DFT results

crystal & space group & theory & result \\
\hline
Sc2In4O9 & P-3c1 & the Bethe-Salpeter equation (on r2SCAN's bands) & E$_b$^BSE (lowest singlet exciton) 0.238 eV; splitting between the lowest singlet and the first non-dark singlet 0.000 meV; energy offset ΔE of the lowest optically bright exciton from the lowest singlet state 126 meV \\
Heusler Co$_2$TiGe & - & PBEsol & average phonon-limited current spin polarization 100 %; highest spin polarisation of the phonon-limited conductivity along any direction 100 %; magnitude of the average transport spin polarization (electron–phonon scattering only) 100 %; phonon-limited resistivity along the most conductive direction at 300 K 42.03 μΩ cm \\